HSE06 run on Cu2CoAl4 in P4/mmm finished: volume = 13.7 Å^3/atom
r2SCAN+rVV10 run on La2ScGaO6 in C2/m, on the lattice of La2ScAlO6 finished: computed bandgap energy = 4.52 eV